Simulation summary

tetragonal Ni2CaGeAs [I4mm]
functional: r2SCAN meta-GGA
resistivity at 300 K of a square wire 8 nm wide in r2SCAN: 32.8 μΩ cm